{"formula": "orthorhombic IrRh2Co4", "sg": "Imm2, #44", "xc": "DFT-r2SCAN", "remark": "doubtful", "energy of mixing ΔE_mix (reference states: Ir3Co4 and Rh3Co4, both in space group Imm2) [meV atom⁻¹]": 6.748}